* F6RhY in R-3, Rh-site Mn, on 1 of 4 sublattice sites: r²SCAN net spin magnetisation per cell 4 μB, max. atomic spin moment m_s 3.431 μB
* delafossite silver aluminium oxide in R-3m, O-site H, on 1 of 14 sublattice sites: PBEsol ΔE_sub 4.67 eV
* lacunar spinel GaS8Ti4: r²SCAN density of states N(E) averaged over approximately E_F ± 0.4 eV 0.639 states/eV per atom
* Al3As3GaP in Pmm2, neutral antisite P on the Ga sublattice, periodic cell with 32 atoms: r²SCAN mean outward NN displacement Δr around the defect 0.059 angstrom, maximum host-atom displacement 0.133 angstrom
* Ga3Al2P3Sb2 in R3m, Si substituting for Sb (next to 4 Ga), 1 in 8: PBEsol density of states N(E) averaged over approximately E_F ± 0.4 eV 0.077 states/eV per atom
* AuZnZr2 in P4/mmm, (110) surface plane, 6.6 Å thick film: HSE06 calculated bandgap energy 0.00 eV
* AlPt2Ti, film, in (110) orientation,, ca. 8 Å thick, outermost aluminum exchanged for tin: PBEsol ⟨d_NN⟩ 2.641 angstrom, out-of-plane distance between the outermost atoms 7.129 angstrom, separation between a replacement atom and the closest atom in the rest of the thin film 2.766 angstrom
* GeNSc2 in R-3m, neutral Sc vacancy, 28-atom cell, μ_i = μ_i(pure element): r²SCAN formation energy E_f 3.44 eV